{"compound": "diamond cubic Si", "space_group": "Fd-3m", "system": "B on Si's site next to interstitial Fe, charge +1, spin 2, about Cs symmetry, nucleus: Si with 1 B at 2.17 Å, 3 Si at 2.37 to 2.47 Å and 1 Fe at 2.54 Å, 2.54 Å from the atom with the most spin, mean of 2 alike", "method": "HSE06", "remark": "the isotropic part lacks core polarization", "isotropic part of the ²⁹Si hyperfine tensor [MHz]": -4.90, "anisotropic part b of the silicon-29 hyperfine interaction (where A∥ = a + 2b) [MHz]": -2.19}